DFT results

1. B6Fe4NiPt [Amm2, #38], m/n superlattice, m = 1, n = 1: MACE-MPA-0 (machine-learned potential) (remark: doubtful: it relaxed to a cell whose proportions differ from the given one's by over 8%) V/N 8.4 A^3/atom
2. Al2GaP2As [Imm2]: DFT-PBE formation energy -0.52 eV per atom
3. Cd2Hg2SSeTe2 [Pmm2, #25], m/n superlattice, m = 1, n = 1: Stillinger-Weber (force field) shear modulus (VRH average) 20.39 GPa, Young's modulus (Voigt–Reuss–Hill average) 53.60 GPa
4. Cd2Pb2SSe2Te [Pm, #6], m/n superlattice, m = 1, n = 1: DFT-r2SCAN formation energy -0.59 eV per atom
5. ordered NiSi0.75Ge0.25 [Pm, #6]: MS2 computed band-gap energy 0.00 eV
6. AsGaInN [Pc, #7], m/n superlattice, m = 2, n = 2: MACE-MPA-0 (machine-learned potential) elastic-constant Debye temperature TD 264.2 K
7. BiF2LaTe2 [P3m1, #156], m/n superlattice, m = 2, n = 2: DFT-r2SCAN harmonic mean of the directional hole effective masses 0.914 m_e
8. ordered GaAs0.5P0.5 [P-4m2, #115], m/n superlattice, m = 3, n = 3: DFT-PBE mass per unit volume 4.579 g/cm3, average nearest-neighbor distance 2.430 angstrom, a-axis lattice constant 3.978 angstrom, cell length c 16.87 angstrom, mean nearest-neighbour (NN) distance of phosphorus for a coordination number of 4 2.405 angstrom, mean nearest-neighbour (NN) distance of arsenic for a coordination number of 4 2.467 angstrom
9. GeSe2, sheet, two layers, parallel, Se over a deeper Se: r2SCAN+D3(BJ) (remark: doubtful: the gap is so narrow that the bands may be crossed or inverted) computed smallest valence-to-conduction band gap at the same k-point 0.570 eV
10. ordered Zr0.5Ti0.5 [P-3m1, #164], m/n superlattice, m = 2, n = 2: SCAN density of states N(E) averaged over approximately EF ± 0.4 eV 1.043 states/eV per atom
11. ordered In0.5Ga0.5Se, 2D sheet, double layer, interlayer rotation 180°, Se–Se eclipsed across the interface: PBE0@PBE computed band-gap energy 2.55 eV
12. ZrSiN2O [Cc]: DFT-PBE formation energy -1.76 eV per atom
13. ordered Hf0.5Zr0.5N [C2/m, #12]: PBEsol+SOC density of states N(E) averaged over approximately EF ± 0.4 eV 0.305 states/eV per atom
14. Co3GeSi [P3m1, #156], m/n superlattice, m = 2, n = 2: DFT-PBEsol magnetic moment per atom 0.29 μ_B/atom
15. TaS2, sheet, two layers, parallel, S over S: PBE+D3(BJ) electron work function 5.92 eV
16. Hg4SSe2Te [P3m1, #156], m/n superlattice, m = 1, n = 1: DFT-r2SCAN computed band-gap energy 0.00 eV